First-principles data

[r²SCAN ΔSCF on r²SCAN+rVV10 geometries] bare Al(111), surface Al atom (bonded to 6 Al, and to O of the adsorbate; 0.3 Å above the adsorbate-free surface's top heavy atom) beside the adsorbed product of the step Cu(acac)2 → Cu(acac)* + acac*, coverage 0.91 per nm² (remark: its lab check passed, but had no case like this; the product may have lower forms): Al 2p3/2 core-level binding energy (CLBE, Fermi-level reference, aligned to one measured peak) = 73.25 eV, Al 2p3/2 chemical shift referenced to the substrate's own Al 2p3/2 line = 0.60 eV, Al 2p3/2 initial-state shift vs. the substrate line = 0.50 eV, screening component of the substrate-referenced aluminum 2p3/2 binding-energy shift = 0.10 eV
[HSE06 ΔSCF on r²SCAN+rVV10 geometries] bare AlN(10-10), surface Al atom (bonded to 3 N, and to Cl of the adsorbate; level with the adsorbate-free surface's top heavy atom; Al-N 1.84 to 1.95 Å, Al-adsorbate Cl 2.20 Å; one of 2 alike) beside intact adsorbed TaCl5, coverage 1.08 per nm² (remark: its lab check passed, but had no case like this; partly dissociated, with a bond stretched by over 18%; its calibration, in a metal, may not carry over; at best metastable, as a reacted form is lower): Al 2p3/2 binding energy (referenced to the vacuum level of the adsorbate-free surface, calibrated to one measured line) = 78.60 eV